## bilayer of WSSe (Se-W-S from the bottom) on MoSe2 midway between AbA BaB and AbA CbC stacking, stacking written from the bottom layer up, anion sites capitalized, lattice mismatch fully accommodated by strain
rev-vdW-DF2 results
remark: not checked against measurements; sensitive to the choice of valence shells
total energy referenced to the AbA BaB-stacked structure: 26.66 meV per unit cell
perpendicular distance between facing atomic planes of neighbouring layers: 3.342 Å